[r2SCAN+rVV10] YSb2 in No. 12: reflectance (450 nm) = 44 %, reflectance (550 nm) = 42 %, reflectance (633 nm) = 46 %, reflectance (650 nm) = 47 %
[r2SCAN meta-GGA] La2CuIn8 in No. 123: reflectance (450 nm) = 65 %, reflectance (550 nm) = 74 %, reflectance (633 nm) = 73 %, reflectance (650 nm) = 73 %
[r2SCAN meta-GGA] Y5Sc4Ir4 in No. 87: reflectance (450 nm) = 48 %, reflectance (550 nm) = 44 %, reflectance (633 nm) = 50 %, reflectance (650 nm) = 51 %
[r2SCAN meta-GGA] MgPd4Ga3 in R3: reflectance (450 nm) = 54 %, reflectance (550 nm) = 54 %, reflectance (633 nm) = 55 %, reflectance (650 nm) = 53 %
[r2SCAN meta-GGA] LaY2Cu4Ge4 in No. 71: reflectance (450 nm) = 48 %, reflectance (550 nm) = 47 %, reflectance (633 nm) = 46 %, reflectance (650 nm) = 46 %
[r2SCAN meta-GGA] SrLaRu2Si2 in P4mm: reflectance (450 nm) = 37 %, reflectance (550 nm) = 42 %, reflectance (633 nm) = 43 %, reflectance (650 nm) = 42 %
[r2SCAN meta-GGA] Sc4Pt2In5 in No. 10: reflectance (450 nm) = 49 %, reflectance (550 nm) = 54 %, reflectance (633 nm) = 57 %, reflectance (650 nm) = 59 %
[r2SCAN meta-GGA] Sc2ZrB6 in P6/mmm: reflectance (450 nm) = 45 %, reflectance (550 nm) = 41 %, reflectance (633 nm) = 34 %, reflectance (650 nm) = 32 %
[r2SCAN meta-GGA] Rb in No. 70: reflectance (450 nm) = 71 %, reflectance (550 nm) = 83 %, reflectance (633 nm) = 86 %, reflectance (650 nm) = 87 %
[r2SCAN meta-GGA] CaNiGa in No. 129: reflectance (450 nm) = 48 %, reflectance (550 nm) = 49 %, reflectance (633 nm) = 54 %, reflectance (650 nm) = 56 %
[r2SCAN meta-GGA] Y2NiRh in No. 38: reflectance (450 nm) = 55 %, reflectance (550 nm) = 58 %, reflectance (633 nm) = 61 %, reflectance (650 nm) = 61 %
[r2SCAN meta-GGA] La2Pd5Zn2 in No. 123: reflectance (450 nm) = 49 %, reflectance (550 nm) = 43 %, reflectance (633 nm) = 48 %, reflectance (650 nm) = 50 %
[r2SCAN meta-GGA] Zr2ZnGe in No. 11: reflectance (450 nm) = 42 %, reflectance (550 nm) = 43 %, reflectance (633 nm) = 45 %, reflectance (650 nm) = 45 %
[r2SCAN meta-GGA] Sc2Al3 in No. 43: reflectance (450 nm) = 48 %, reflectance (550 nm) = 50 %, reflectance (633 nm) = 58 %, reflectance (650 nm) = 59 %
[r2SCAN meta-GGA] Y2PdSn3 in No. 8: reflectance (450 nm) = 53 %, reflectance (550 nm) = 56 %, reflectance (633 nm) = 54 %, reflectance (650 nm) = 53 %
[r2SCAN meta-GGA] Ca5PdPt4 in No. 123: reflectance (450 nm) = 60 %, reflectance (550 nm) = 70 %, reflectance (633 nm) = 75 %, reflectance (650 nm) = 75 %
[r2SCAN meta-GGA] Hf2Cu7 in No. 12: reflectance (450 nm) = 53 %, reflectance (550 nm) = 57 %, reflectance (633 nm) = 62 %, reflectance (650 nm) = 62 %
[r2SCAN meta-GGA] SrPdSn6 in Amm2: reflectance (450 nm) = 68 %, reflectance (550 nm) = 71 %, reflectance (633 nm) = 71 %, reflectance (650 nm) = 71 %
[r2SCAN meta-GGA] Au6In in No. 123: reflectance (450 nm) = 49 %, reflectance (550 nm) = 73 %, reflectance (633 nm) = 85 %, reflectance (650 nm) = 86 %
[r2SCAN+rVV10] ThSbTe in No. 129: reflectance (450 nm) = 42 %, reflectance (550 nm) = 35 %, reflectance (633 nm) = 30 %, reflectance (650 nm) = 29 %
[r2SCAN meta-GGA] Y6Ge2PSe3 in C2/m: reflectance (450 nm) = 31 %, reflectance (550 nm) = 32 %, reflectance (633 nm) = 35 %, reflectance (650 nm) = 35 %
[r2SCAN meta-GGA] BaSrAg2Zn2 in P-3m1: reflectance (450 nm) = 68 %, reflectance (550 nm) = 67 %, reflectance (633 nm) = 66 %, reflectance (650 nm) = 66 %
[r2SCAN meta-GGA] Pt8Cu2Sn in No. 12: reflectance (450 nm) = 61 %, reflectance (550 nm) = 66 %, reflectance (633 nm) = 69 %, reflectance (650 nm) = 69 %
[r2SCAN meta-GGA] Ca3Pd2Ga9 in No. 71: reflectance (450 nm) = 58 %, reflectance (550 nm) = 61 %, reflectance (633 nm) = 63 %, reflectance (650 nm) = 63 %